According to binary-encounter-Bethe (BEB) theory on Hartree-Fock orbitals with an ωB97M-V threshold, gaseous Re(OH)2 (name: dihydroxorhenium) (remark: not checked against measurements; its ionization threshold is unsure; Hartree-Fock's electronic state may differ from DFT's; a ground state's spin is unsure) has a total electron-impact ionization cross section at the peak of 8.58 Å² and an electron impact energy at maximum σ_ion of 82 eV.

At the binary-encounter-Bethe (BEB) theory on Hartree-Fock orbitals with an ωB97M-V threshold level, gaseous BFBr (name: bromofluoroboron) (remark: not checked against measurements) shows a total electron-impact ionization cross section at the peak of 6.36 Å² and an electron impact energy at maximum σ_ion of 74 eV.

According to binary-encounter-Bethe (BEB) theory on Hartree-Fock orbitals with an ωB97M-V threshold, gaseous WOI2 (name: diiodooxotungsten) (remark: not checked against measurements; its ionization threshold is unsure; Hartree-Fock's electronic state may differ from DFT's) has a total electron-impact ionization cross section at the peak of 15.0 Å² and an electron impact energy at maximum σ_ion of 63 eV.

At the binary-encounter-Bethe (BEB) theory on Hartree-Fock orbitals with an ωB97M-V threshold level, gaseous SiH2(NiPr2) (name: (diisopropylamido)dihydridosilicon) (remark: not checked against measurements) shows a total electron-impact ionization cross section at the peak of 21.7 Å² and an electron impact energy at maximum σ_ion of 73 eV.